Simulation summary

Formula & Space group & System & Method & Remark & Result \\
\hline
body-centered cubic Nb & - & In–vacancy pair, in the lowest form on its migration path & RPBE & a rival form or path lies close; the same calculation in PBEsol missed its lab check & lowest principal value of the force dipole tensor (positive when it dilates the crystal) -6.2 eV; intermediate eigenvalue of the elastic dipole tensor (positive for lattice expansion) -3.2 eV; largest principal value of the elastic dipole tensor (positive for lattice expansion) -3.2 eV \\
beta-Ga₂O₃ & - & Ti dopant on a Ga site, on the Ga site with 6 O neighbours at a mean 2.00 Å, net spin 0 μB at charge +1 and 1 μB at charge 0 & HISS & the host also self-traps holes; such barriers missed their lab check, and real ones can be far lower & ΔEb for hole capture, q = 0 (classical, from potential energy curves along the configuration coordinate) 1.64 eV; Marcus barrier for valence-band hole capture by the 0 charge state 1.37 eV \\
rearranged form of bare monoclinic HfO2(001), then modified (O replaced by 2 F: 0.9 per nm²) & - & recoil ejection of HfF from the surface, kick along the outward normal to the group HfF as a whole with ligands that it shared with its neighbours, which has 6 Hf-O and 1 F-Hf bonds to the surface and whose Hf lies 1.42 Å below the highest atom, 1.06 nm² cell at 0 K, one trajectory after a recoil of 23.85 eV, the departing fragment being the kicked atoms with any ligands that hung on them, less any that have broken away & r2SCAN molecular dynamics & - & sphere-integrated spin magnetization of the escaping fragment at 315.27 fs 0.00 Bohr magnetons \\
ZnTe:Cl (F-43m, N_Cl = 2.8×10²⁰ cm⁻³, 1.56% of Te sites) & - & periodic array of neutral dopants, at the undoped r2SCAN+rVV10 lattice, no spin-orbit coupling & DFT (r2SCAN) & not checked against measurements & folding-corrected band slope dE/dk at the Fermi surface relative to the undoped band's 0.98; spectral weight retained by the unfolded band at EF 96 %; Cl-derived fraction of the band at the Fermi level EF 1.1 %; contribution of the replaced host atom to the band at the Fermi surface before doping 0.7 % \\
the reaction CH2CH2I* → CH2CHI* + H* on Pt(111) & - & - & rev-vdW-DF2 & not checked against measurements & ΔE_rxn (species adsorbed separately) -0.23 eV \\
a Si dangling bond (backed by one Ge, one O and one Si) with added OH near the interface of SiO2 on Si0.5Ge0.5(001) strained to Si & - & 0.7 Å into the Si0.5Ge0.5 from interface 2 & hybrid DFT (HSE06) & one site in one model; shallow levels aren't counted; a lower structure may be missing & stable charge state for EF from EV to EC in Si₀.₅Ge₀.₅ 0.00 e \\
bare NiSi(010), in the setting Pnma, whose b is the shortest axis & - & C atom (bonded to 2 C and 2 Co) of intact adsorbed dicobalt hexacarbonyl tert-butylacetylene, coverage 0.44 per nm² & r2SCAN ΔSCF on r2SCAN+rVV10 geometries & its lab check passed, but had no case like this; the thin slab distorts; the surface is metastable, as it has a lower form; partly dissociated, with a bond stretched by over 18%; a bond of the surface opens & EB(C 1s) (EF = 0, calibrated to one experimental line) 283.45 eV \\
CH₂CCH₂O/Co(0001) adsorption system & - & - & rev-vdW-DF2 & - & sum of net atomic Bader charges over the adsorbate -1.00 e; change in work function due to adsorption of one adsorbate per 0.85 nm² -0.69 eV; highest harmonic wavenumber of the adsorbate 2989 1/cm \\
2H-AlN & - & Hf dopant on an Al site neighboring a Ca dopant on an Al site, in its lowest form at each charge & DD-r2SCAN & not checked against measurements & minimum principal component of the elastic dipole tensor, charge state -1, Fermi level at the valence band maximum (positive for expansion) 17.5 eV; elastic dipole tensor, middle principal component, q = -1, EF at VBM, positive if the defect expands the lattice 37.2 eV; most positive principal value of the elastic dipole tensor for charge state -1, Fermi level pinned at the VBM (positive for an expansive defect) 38.3 eV \\
gaseous SiCl2BrI & - & name: bromodichloroiodosilane & G0W0@ωB97X-D3(BJ)//ωB97X-D3(BJ) & - & BE of occupied level 1 (levels counted from the highest, degeneracies grouped) 10.4 eV; BE of occupied level 2 (levels counted from the highest, degeneracies grouped) 11.4 eV; BE of occupied level 3 (levels counted from the highest, degeneracies grouped) 11.5 eV; BE of occupied level 4 (levels counted from the highest, degeneracies grouped) 11.9 eV; BE of occupied level 5 (levels counted from the highest, degeneracies grouped) 12.4 eV; BE of occupied level 6 (levels counted from the highest, degeneracies grouped) 12.9 eV \\
lone Na ad-atom on Fe(100) & - & - & transition-state theory on r2SCAN+rVV10 with RPBE's prefactor & this method missed its lab check on barriers; only a scale, as the barrier is under 3 kT & hop frequency per pathway in the easiest direction at 25 °C 1e+11 s⁻¹; hop frequency per pathway in the easiest direction at 100 °C 1.8e+11 s⁻¹; hop frequency per pathway in the easiest direction at 250 °C 3.4e+11 s⁻¹; hop frequency per pathway in the easiest direction at 400 °C 4.8e+11 s⁻¹ \\
AuSn & P6₃/mmc & NiAs-type structure, in shear on (0001) along [2-1-10], other stresses relaxed & DFT (r2SCAN) & past the first instability in r2SCAN & ρv² of the slowest elastic wave under 17.5% shear strain -17.7 GPa; ρv² of the slowest elastic wave under 21% shear strain -72.5 GPa \\
the aqueous cleavage of the Si-N bond of Si(CH3)(NH2)2-NHSiH3 (a cluster model of SiCN) by HF2⁻ with NH4⁺ & - & 3 further explicit waters, etchant at 1 mol/L, its parts already together, associative path & ωB97M-V/SMD//B3LYP-D4 & this method missed its lab check & electronic energy change on forming the reactant complex from the isolated reactants -65.2 kJ/mol; ΔE_elec of TS1 (Si-F formation) vs. separated reactants -57.1 kJ/mol; electronic energy of INT1 (adduct) relative to the isolated reactants -107.3 kJ/mol; electronic energy change from the isolated reactants to transition state 2 (hydrogen transfer) -80.7 kJ/mol; Eel(INT2, adduct) − Eel(separated reactants) -94.6 kJ/mol; electronic energy of the third transition state (formation of the Si–F bond) with respect to the isolated reactants -71.1 kJ/mol \\
aqueous oxidation of the Si-As bond of SiH2(OH)-AsH2 (a cluster model of arsenic-doped silicon) by H2O2 with F⁻ & - & 3 further explicit waters, etchant at 1 mol/L, its parts already together, multistep oxidation & r2SCAN-D4/SMD//B3LYP-D4 & this method missed its lab check & Gibbs free energy of the product complex relative to the separated reactants at 25 °C -365.7 kJ/mol \\
reaction in which peracetic acid oxidizes the Si–Ge bond of the SiGe model cluster SiF₃–Ge(SiH₃)₃ in water & - & 3 further explicit waters, etchant at 1 mol/L, multistep oxidation & ωB97M-V/C-PCM//B3LYP-D4 & this method missed its lab check & complexation free energy at 25 °C (reactant complex minus separated reactants) 29.8 kJ/mol; relative Gibbs energy of TS1 (Si-O bond forming and H transfer, 25 °C, separated reactants taken as zero) 42.0 kJ/mol; relative Gibbs energy of intermediate 1 (adduct, 25 °C, separated reactants = 0) 34.6 kJ/mol; free energy of the second transition state (formation of the Si–O bond) relative to the isolated reactants at 25 °C 59.8 kJ/mol; second-intermediate free energy referenced to the free reactants (adduct, 25 °C) 38.6 kJ/mol; Gibbs energy of the third transition state relative to the separated reactants (Ge-O forms, Si-Ge breaks and O-O breaks, 25 °C) 63.5 kJ/mol \\
aqueous [Cd(C5H7O2)(OH)(H2O)3] & - & octahedral, singlet, ligand bound by 2 carbonyl O; ligand, in any protonation state: acetylacetonate & ωB97M-V/SMD//B3LYP-D4 with 12 explicit outer waters & - & net IAO charge on the outer-sphere waters -0.11 e \\